DFT results

crystal; space group; case; theory; remark; result
wurtzite GaN alloyed with Zn and Zr at 8.33% and 8.33% of the cation sites, respectively; -; (0001) film at +2% biaxial strain, one quasi-random Ga40Zn4Zr4N48 cell; PBEsol; not checked against measurements; "cell length a 3.291 Å; lattice constant c 5.134 Å"
OsAl; Pm-3m; Mn migration by the vacancy mechanism, on Os's site, paired with a vacancy of Os; optB86b-vdW on r²SCAN geometries; "not checked against measurements; an upper bound; activation energies built on it missed their lab check"; "activation energy for migration in three dimensions 2.82 eV; highest saddle-point energy for solute jumps, relative to the most stable solute–vacancy pair 2.19 eV"
C-type Y2O3; -; Bi_Y, on the Y site with 6 O neighbours at a mean 2.28 Å, net spin 1 μB at charge +1 and 0 μB at charge 0; r2SCAN; "one charge is never the lowest (negative U); such energies were too low in their lab check"; "Eem for electron capture at q = +1 (vertical, if radiative) 2.69 eV; E_opt (vertical), electron photoionization to the conduction band from charge 0 4.52 eV"
F-covered Au(111) at a coverage of 3.4 F atoms/nm², starting from the clean surface; -; 0.87 nm² cell; r²SCAN+rVV10; from a provisional projection; "average per-bond ICOHP of a 3-fold gold-coordinated fluorine adatom at an fcc site (F–Au bonds) -0.78 eV; average order of the F–Au bonds as given by ICOBI for added fluorine occupying an fcc hollow and attached to 3 Au 0.11"
amorphous In-Ga-Zn oxide (In:Ga:Zn = 5:1:6); -; "O atom (bonded to 1 In and 2 Zn; 3.37 Å from the defect) at an O vacancy holding two H (charge 0; as two H on metals; the missing O was bonded to 1 In and 2 Zn; nearest metals Zn at 1.9 Å, In at 2.1 Å, Zn at 2.1 Å, Zn at 2.8 Å and Zn at 3.0 Å)"; LAK on r²SCAN geometries; "such values missed their lab check; a learned potential made the glass; includes a lasting rearrangement of the glass"; ¹⁷O C_Q 3.93 MHz
amorphous InGaZnO4; -; "O atom (bonded to 1 In, 1 Ga and 2 Zn; 3.23 Å from the defect) at an O vacancy with one H 2.6 Å away (charge -1; as H on metal; the missing O was bonded to 1 In, 1 Ga and 1 Zn; the metals nearest to the vacant site are In at 1.5 Å, Ga at 1.6 Å, Ga at 2.6 Å, Ga at 3.5 Å and Ga at 3.6 Å)"; r2SCAN; "not checked against measurements; a learned potential made the glass; the structure isn't a minimum in HSE06; metals trap two of the electrons, and in HSE06 such forms are almost never as stable as charge +1; without the cell's charged background, about 0.2 eV higher per unit of positive charge; with the core hole its sign may differ"; "ΔEB(O 1s, initial state) with respect to the pristine-film O average 0.57 eV; initial-state O 1s core-level binding energy shift relative to the same atom in the defect-free structure -0.18 eV"
Mo(acac)3(ads) on Mo(110) at a precoverage of 9.1 H nm⁻²; -; 1.75 nm² cell, acac: acetylacetonate; rev-vdW-DF2; this method missed its lab check on clean surfaces; "E_ads (negative if bound) -5.48 eV; ΔE_ads relative to the clean surface (positive = weaker adsorption) 1.35 eV"
pristine Ru(0001) slab; -; band of the wag of CH2 bonded to C and Ru (one mode per cell) at the reacting site after the step Pt(MeCp)Me3 → C9H15Pt* + H* (Pt(MeCp)Me3 dissociates at a C-H bond of the ring's methyl), 1.0 nm² cell; r²SCAN+rVV10; "not checked against measurements; the product may have lower forms"; per-cell infrared absorption intensity for light polarized normal to the surface 2.8 km/mol